r2SCAN-D4//ωB97X-D3(BJ) predicts that the Ta(OH)F4···H2O precursor complex on the gas-phase protolysis pathway to Ta(OH)2F3 + HF (S = 0) (remark: not checked against measurements) has a H(298 K) − ΣH(free reactants, 298 K) of -84.3 kJ mol⁻¹.